DFT results

## orthorhombic Hg1 O3 Zn2(010) slab [Fdd2], d_slab = 5.1 Å
BEEF-vdW results
EA: 4.26 eV

## InGa2Al2Sb5 [Cm], (010) surface, 4.4 Å film
optPBE-vdW results
remark: doubtful: it includes the strain energy of another functional's geometry
surface formation energy: 0.47 J m-2

## cubic H6 Os1 Sr2(110) slab [Fm3̄m], d_slab = 5.3 Å
AM05 results
remark: doubtful: it includes the strain energy of another functional's geometry
surface formation energy: 0.70 J m-2

## In1 Se3 Sn1, two-dimensional crystal
HISS results
IP: 6.46 eV

## rhombohedral Ag1 Pd2 Y4 [R3̄m], palladium-site indium, 1 out of 8
HISS results
mean density of states in a window of roughly ±0.4 eV centred on E_F: 0.564 states/eV per atom

## monoclinic Ba3 Ge2 Zn4 [C2/m]
GGA-PBEsol results
mean density of states in a window of roughly ±0.4 eV centred on E_F: 0.610 states/eV per atom

## tetragonal Fe1 Ta5(110) slab [P4/mmm], d_slab = 9.0 Å
AM05 results
work function φ: 4.18 eV

## rhombohedral C3 Hf1 N1 Ti3 [R3m], titanium-site lead (site 2 of 3), dopant: Pb, 16.7%
r²SCAN results
unit-cell edge length a: 3.168 Å
unit-cell edge length c: 31.74 Å
avg. dopant–NN distance (6 neighbors): 2.646 Å
relative variation of the volume per atom: 8.552 %

## molybdic oxide-II, molybdenum-site yttrium, 1 out of 8
r²SCAN results
calculated widest DOS gap near the Fermi level E_F: 1.437 eV
calculated energy gap between occupied and unoccupied states: 1.437 eV
measured: undoped MoO3 (α): band gap 3.0 eV (approximate, reported values vary from 2.7 to 3.2 eV)

## ScGeNbO6 [P42nm]
optB88-vdW results
remark: doubtful: it includes the strain energy of another functional's geometry
formation energy: -2.84 eV/atom

## hexagonal Hg1 P2(112̄0) slab [P6₃/mmc], d_slab = 6.6 Å
GGA-PBEsol results
work function φ: 4.94 eV

## merenskyite (palladium ditelluride), palladium-site antimony, 1 out of 9
r2SCAN+rVV10 results
remark: doubtful
substitution energy: 1.23 eV

## FeAuSb4 [P21/c]
MS0 results
calculated E_g: 0.00 eV

## Ga8Al3 [C2/m]
GGA-PBEsol results
unit-cell edge length a: 8.902 Å
length of lattice vector b: 3.999 Å
unit-cell edge length c: 11.06 Å

## La2RhBi4 [P-4m2], Pb substituting for Bi (site 2 of 3), 1 in 16
rev-vdW-DF2 results
mean density of states in a window of roughly ±0.4 eV centred on E_F: 0.727 states/eV per atom

## orthorhombic C5 Ta3 W2(010) slab [Immm], d_slab = 4.4 Å
HSE results
remark: doubtful: it includes the strain energy of another functional's geometry
surface formation energy: 1.57 J m-2

## orthorhombic yttrium orthoaluminate [Pnma], aluminum-site palladium, dopant: Pd, 25%
r2SCAN+D3(BJ)-ATM results
total magnetization of the cell: 1 Bohr magnetons
maximum local spin moment: 0.601 Bohr magnetons

## Cd2Mg2STe3 [Cm]
r²SCAN results
electron band mass: 0.18 m₀

## BaZrAs2O8 [P-3]
HSE12 results
calculated widest DOS gap near the Fermi level E_F: 6.508 eV
calculated energy gap between occupied and unoccupied states: 6.508 eV

## MgTaRh2 [P4/mmm], Hf substituting for Ta, 1 in 8
PET-OMAD-S (machine-learned potential) results
substitution energy: -0.92 eV

## monoclinic Ca1 I6 Sr2 [C2/m], two-dimensional crystal, 2L
rVV10 results
EA: 3.07 eV

## tetragonal ordered Cs₀.₅Li₀.₅Cl(001) slab [P4/nmm], d_slab = 9.4 Å
HSE results
IP: 6.75 eV

## tetragonal Ca2 P3 Pt7 Sc1 [I4̄m2], neutral platinum-on-phosphorus antisite defect (4-fold site), supercell size: 26 atoms
r²SCAN results
average outward breathing displacement of the defect's nearest neighbours: 0.200 Å
largest displacement of a host atom: 0.206 Å

## tetragonal Ge2 Nb2 Ti1 [P4/mbm]
SevenNet-0 (machine-learned potential) results
Hill-averaged shear modulus G_H: 40.44 GPa
Hill-averaged Young's modulus: 111.7 GPa
C11: 214.9 GPa
C12: 127.6 GPa
C13: 133.8 GPa
C33: 195.8 GPa